Calculated properties

crystal; system; theory; remark; areal density of contacts from the film's N to the electrode's Ir [per nm²]; shortest length of contacts from the film's N to the electrode's Ir [Å]; mean length of contacts from the film's N to the electrode's Ir [Å]; areal density of contacts from the film's Al to the electrode's Ir [per nm²]; shortest length of contacts from the film's Al to the electrode's Ir [Å]; mean length of contacts from the film's Al to the electrode's Ir [Å]
capacitor at V = 0 (film: wurtzite AlN (0001), both electrodes: IrO2 (100) with O termination); 8 cation planes thick, rutile IrO2 strained to fit the film, single domain, at the interface that the polarization points away from; r²SCAN+rVV10; "not checked against measurements; an electrode reconstructed; an interface reacted"; 10.8; 1.83; 2.03; 8.4; 2.74; 3.00